First-principles data

* Yb3Co (space group Pnma), (100)-oriented surface, 7.1 Å film: r²SCAN+rVV10 (remark: doubtful: it includes the strain energy of another functional's geometry) specific surface energy 0.95 J/m²
* CoCrO4 (space group Cmcm), (110)-oriented surface, 8.9 Å film: HSE06 hybrid DFT net magnetic moment μ 0.67 μB/atom
* In3Ga3Se4Te2 (space group Cm), sheet, 1 layer: r²SCAN+D3(BJ) nearest-neighbor distance averaged over all atoms 2.562 Å, thickness between the outermost atoms 5.609 Å, lattice constant a 3.982 Å, cell length b 20.67 Å
* HgWO4 (space group C2/c), substitutional N impurity at the O site (4-fold site), 1 in 16: r2SCAN meta-GGA lattice constant a 11.39 Å, cell length b 6.093 Å, lattice constant c 5.161 Å, average of the 4 shortest interatomic distances from the doping site 2.173 Å, relative change in volume per atom 1.075 %
* ScTiIr (space group P-62m), (10-10) surface, 3.8 Å film: DFT-LDA density of states within about 0.2 eV of the Fermi energy 1.271 states/eV per atom
* Pt5In, (010) surface slab, about 12 Å thick, with Ni for the outermost Pt: HSE06 hybrid DFT net magnetic moment μ 0.35 μB/atom
* ZrTi5C6 (space group C2/m): r²SCAN-L density of states within about 0.4 eV of the Fermi energy 0.153 states/eV per atom
* 1T-VS2 (space group P-3m1), substitutional Te impurity at the vanadium site, 25% Te: HSE06+D3(BJ) total magnetic moment per cell 3 Bohr magnetons, maximum spin magnetic moment on a single atom 1.453 Bohr magnetons